DFT results

LaZnSi (space group #194) by DFT (r2SCAN) → elastic constant C33 129.7 GPa, elastic constant C44 61.20 GPa, Poisson's ratio (Hill average) 0.194, longitudinal speed of sound in a polycrystal 5.369 km/s, transverse speed of sound in a polycrystal 3.308 km/s, elastic Debye temperature 384.7 K
LaNiSiN (space group #129) by DFT-PBEsol → elastic constant C33 288.2 GPa, elastic constant C44 78.83 GPa, Poisson's ratio (Hill average) 0.297, longitudinal speed of sound in a polycrystal 6.065 km/s, transverse speed of sound in a polycrystal 3.261 km/s, elastic Debye temperature 440.5 K
Zr₄PdPt (space group #123) by hybrid DFT (HSE06) → elastic constant C33 158.5 GPa, elastic constant C44 66.08 GPa, Poisson's ratio (Hill average) 0.323, longitudinal speed of sound in a polycrystal 4.774 km/s, transverse speed of sound in a polycrystal 2.442 km/s, elastic Debye temperature 300.4 K
Ta₂CdC (space group #194) by DFT-PBEsol → elastic constant C33 281.4 GPa, elastic constant C44 102.7 GPa, Poisson's ratio (Hill average) 0.269, longitudinal speed of sound in a polycrystal 4.884 km/s, transverse speed of sound in a polycrystal 2.746 km/s, elastic Debye temperature 367.4 K
PtCu₆Zn (space group #123) by DFT-PBEsol → elastic constant C33 219.1 GPa, elastic constant C44 89.88 GPa, Poisson's ratio (Hill average) 0.345, longitudinal speed of sound in a polycrystal 4.809 km/s, transverse speed of sound in a polycrystal 2.337 km/s, elastic Debye temperature 340.8 K
BaCaMo2N2 (space group P-4m2) by DFT-PBEsol → elastic constant C33 152.0 GPa, elastic constant C44 34.85 GPa, Drude plasma energy (mean over directions) 3.804 eV, Drude plasma energy (in the basal plane) 4.367 eV, resistivity times mean free path, ρλ (mean over directions) 18.18 10⁻¹⁶ Ω m², resistivity times mean free path, ρλ (in the basal plane) 13.60 10⁻¹⁶ Ω m²
BaAuZnGe₂ (space group #107) by DFT-PBEsol → elastic constant C33 103.4 GPa, elastic constant C44 38.35 GPa, Drude plasma energy (mean over directions) 4.240 eV, Drude plasma energy (in the basal plane) 4.229 eV, Drude plasma energy (along c) 4.261 eV, resistivity times mean free path, ρλ (mean over directions) 21.39 10⁻¹⁶ Ω m²
Nb₄WCr (space group #123) by DFT-PBEsol → elastic constant C33 306.0 GPa, elastic constant C44 19.42 GPa, Poisson's ratio (Hill average) 0.412, longitudinal speed of sound in a polycrystal 5.029 km/s, transverse speed of sound in a polycrystal 1.949 km/s, elastic Debye temperature 260.3 K
In2CoNiSb2 (space group R3m) by DFT-PBEsol → elastic constant C33 152.8 GPa, elastic constant C44 47.96 GPa, Poisson's ratio (Hill average) 0.314, longitudinal speed of sound in a polycrystal 4.338 km/s, transverse speed of sound in a polycrystal 2.260 km/s, elastic Debye temperature 280.6 K
LaCoNiB₂ (space group #119) by hybrid DFT (HSE06) → elastic constant C33 207.3 GPa, elastic constant C44 78.52 GPa, Poisson's ratio (Hill average) 0.233, longitudinal speed of sound in a polycrystal 6.156 km/s, transverse speed of sound in a polycrystal 3.633 km/s, elastic Debye temperature 509.2 K
LaMgNi₂Ga₂ (space group #164) by HSEsol → elastic constant C33 146.7 GPa, elastic constant C44 38.68 GPa, Poisson's ratio (Hill average) 0.307, longitudinal speed of sound in a polycrystal 4.686 km/s, transverse speed of sound in a polycrystal 2.473 km/s, elastic Debye temperature 316.5 K
YHfGe (space group #129) by hybrid DFT (HSE06) → elastic constant C33 182.1 GPa, elastic constant C44 56.88 GPa, Poisson's ratio (Hill average) 0.256, longitudinal speed of sound in a polycrystal 4.475 km/s, transverse speed of sound in a polycrystal 2.565 km/s, elastic Debye temperature 298.6 K
Sn₄Ge₇Pb (space group #156) by DFT (r2SCAN) → elastic constant C33 122.2 GPa, elastic constant C44 27.77 GPa, Poisson's ratio (Hill average) 0.242, longitudinal speed of sound in a polycrystal 4.080 km/s, transverse speed of sound in a polycrystal 2.381 km/s, elastic Debye temperature 257.9 K
LaHgSi (space group #194) by DFT-PBEsol → elastic constant C33 105.5 GPa, elastic constant C44 54.33 GPa, Poisson's ratio (Hill average) 0.242, longitudinal speed of sound in a polycrystal 4.216 km/s, transverse speed of sound in a polycrystal 2.459 km/s, elastic Debye temperature 281.6 K
TiTaRu4Al2 (space group P4/mmm) by DFT-PBEsol → elastic constant C33 394.8 GPa, elastic constant C44 113.9 GPa, Poisson's ratio (Hill average) 0.297, longitudinal speed of sound in a polycrystal 6.228 km/s, transverse speed of sound in a polycrystal 3.346 km/s, elastic Debye temperature 461.3 K
Y2LuInO (space group P4/mmm) by DFT-PBEsol → elastic constant C33 177.5 GPa, elastic constant C44 56.36 GPa, Drude plasma energy (mean over directions) 4.002 eV, Drude plasma energy (in the basal plane) 4.093 eV, Drude plasma energy (along c) 3.812 eV, resistivity times mean free path, ρλ (mean over directions) 14.33 10⁻¹⁶ Ω m²
YRuAl (space group #189) by hybrid DFT (HSE06) → elastic constant C33 154.6 GPa, elastic constant C44 52.54 GPa, Poisson's ratio (Hill average) 0.354, longitudinal speed of sound in a polycrystal 5.128 km/s, transverse speed of sound in a polycrystal 2.440 km/s, elastic Debye temperature 308.0 K
Y3AuZn2 (space group P-3m1) by DFT (r2SCAN) → elastic constant C33 128.1 GPa, elastic constant C44 33.27 GPa, Poisson's ratio (Hill average) 0.298, longitudinal speed of sound in a polycrystal 4.093 km/s, transverse speed of sound in a polycrystal 2.197 km/s, elastic Debye temperature 257.6 K
Ti₃V₃Al₂C₄ (space group #164) by DFT-PBEsol → elastic constant C33 340.0 GPa, elastic constant C44 151.5 GPa, Poisson's ratio (Hill average) 0.185, longitudinal speed of sound in a polycrystal 8.953 km/s, transverse speed of sound in a polycrystal 5.567 km/s, elastic Debye temperature 808.1 K
BaTaNO₂ (space group #99) by DFT-PBEsol → elastic constant C33 152.3 GPa, elastic constant C44 105.0 GPa, Poisson's ratio (Hill average) 0.232, longitudinal speed of sound in a polycrystal 5.687 km/s, transverse speed of sound in a polycrystal 3.361 km/s, elastic Debye temperature 461.2 K
Sr₂CaBN₃ (space group #123) by DFT-PBEsol → elastic constant C33 105.2 GPa, elastic constant C44 10.19 GPa, Poisson's ratio (Hill average) 0.346
Hf2InN (space group P63/mmc) by DFT-PBEsol → elastic constant C33 255.4 GPa, elastic constant C44 102.9 GPa, Poisson's ratio (Hill average) 0.241, longitudinal speed of sound in a polycrystal 4.844 km/s, transverse speed of sound in a polycrystal 2.829 km/s, elastic Debye temperature 367.5 K
Cd₂AsCl (space group #122) by DFT-PBEsol → elastic constant C33 54.99 GPa, elastic constant C44 13.60 GPa, Poisson's ratio (Hill average) 0.390
V3Ta2WC6 (space group P4mm) by DFT-PBEsol → elastic constant C33 672.6 GPa, elastic constant C44 166.9 GPa, Poisson's ratio (Hill average) 0.231, longitudinal speed of sound in a polycrystal 7.560 km/s, transverse speed of sound in a polycrystal 4.469 km/s, elastic Debye temperature 687.0 K
InAlBP₃ (space group #156) by DFT (LDA) → elastic constant C33 233.2 GPa, elastic constant C44 41.54 GPa, Poisson's ratio (Hill average) 0.281, Vickers hardness (empirical estimate) 6.974 GPa, longitudinal speed of sound in a polycrystal 6.431 km/s, transverse speed of sound in a polycrystal 3.549 km/s
Sc2AlN3 (space group P-3m1) by DFT (r2SCAN) → elastic constant C33 504.9 GPa, elastic constant C44 149.7 GPa, Poisson's ratio (Hill average) 0.217, longitudinal speed of sound in a polycrystal 10.19 km/s, transverse speed of sound in a polycrystal 6.127 km/s, elastic Debye temperature 924.6 K
Hf2CSi (space group P63/mmc) by DFT-PBEsol → elastic constant C33 310.1 GPa, elastic constant C44 136.6 GPa, Poisson's ratio (Hill average) 0.232, longitudinal speed of sound in a polycrystal 5.459 km/s, transverse speed of sound in a polycrystal 3.226 km/s, elastic Debye temperature 430.1 K
Zr4PtCu (space group I422) by DFT-PBEsol → elastic constant C33 191.8 GPa, elastic constant C44 35.08 GPa, Poisson's ratio (Hill average) 0.394, longitudinal speed of sound in a polycrystal 4.423 km/s, transverse speed of sound in a polycrystal 1.849 km/s, elastic Debye temperature 233.2 K
Sc2PbHfO6 (space group R3) by DFT-PBEsol → elastic constant C33 200.0 GPa, elastic constant C44 57.68 GPa, Poisson's ratio (Hill average) 0.318, longitudinal speed of sound in a polycrystal 5.640 km/s, transverse speed of sound in a polycrystal 2.911 km/s, elastic Debye temperature 414.4 K
CaRuRhAs₂ (space group #119) by optB88-vdW → elastic constant C33 62.42 GPa, elastic constant C44 9.90 GPa, Poisson's ratio (Hill average) 0.349, longitudinal speed of sound in a polycrystal 3.986 km/s, transverse speed of sound in a polycrystal 1.917 km/s, elastic Debye temperature 241.4 K
ordered Si₀.₅Ge₀.₁₂₅Sn₀.₃₇₅ (space group #160) by hybrid DFT (HSE06) → elastic constant C33 142.7 GPa, elastic constant C44 37.17 GPa, Poisson's ratio (Hill average) 0.255, Vickers hardness (empirical estimate) 5.509 GPa, longitudinal speed of sound in a polycrystal 5.022 km/s, transverse speed of sound in a polycrystal 2.881 km/s
ScRhGaAl₄ (space group #123) by hybrid DFT (HSE06) → elastic constant C33 205.8 GPa, elastic constant C44 68.85 GPa, Poisson's ratio (Hill average) 0.243, longitudinal speed of sound in a polycrystal 6.545 km/s, transverse speed of sound in a polycrystal 3.812 km/s, elastic Debye temperature 492.0 K